{"formula": "Ga2 In1 Ni2", "sg": "P-3m1", "xc": "r²SCAN+rVV10", "D(E) averaged from about 0.2 eV below to about 0.2 eV above E_F [states/eV per atom]": 0.298}
{"formula": "(100)-oriented Pd2 Si2 Y1 surface", "sg": "I4/mmm", "case": "10.2 Å thick film", "xc": "PBEsol", "D(E) averaged from about 0.2 eV below to about 0.2 eV above E_F [states/eV per atom]": 0.580}
{"formula": "Nb3WMo8", "sg": "Immm", "case": "(001) surface, 14.2 Å film", "xc": "HSE06", "D(E) averaged from about 0.2 eV below to about 0.2 eV above E_F [states/eV per atom]": 0.522}
{"formula": "(001)-oriented Al1 Zr4 surface", "sg": "I4/m", "case": "6.4 Å thick film", "xc": "optB88-vdW", "D(E) averaged from about 0.2 eV below to about 0.2 eV above E_F [states/eV per atom]": 1.213}